Computed values

Calculations on In3PSb2 (Cm) with GGA-PBEsol yield a cell volume per atom of 31.3 A^3/atom.
With r2SCAN+rVV10, we obtain for CuZn2Al (Pmmn, No. 59) (remark: doubtful: it relaxed to a cell whose proportions differ from the given one's by over 8%) a cell volume per atom of 13.4 A^3/atom.